## vanadium platinum silicide (VPtSi) (Pnma, No. 62)
r2SCAN results
electrons per atom (filled shells, V 3d): 3.9
band centre from the valence band top (filled shells, V 3d): -1.75 eV
electrons per atom (filled shells, Pt 5d): 8.9
band centre from the valence band top (filled shells, Pt 5d): -4.93 eV
electrons per atom (filled shells, Si 3p): 3.1
band centre from the valence band top (filled shells, Si 3p): -4.62 eV

## C20H22F4I2N4O2 (P-1, No. 2)
r2SCAN+rVV10 results
electrons per atom (filled shells, C 2p): 2.7
band centre from the valence band top (filled shells, C 2p): -5.08 eV
electrons per atom (filled shells, H 1s): 0.7
band centre from the valence band top (filled shells, H 1s): -5.48 eV
electrons per atom (filled shells, O 2p): 4.7
band centre from the valence band top (filled shells, O 2p): -2.94 eV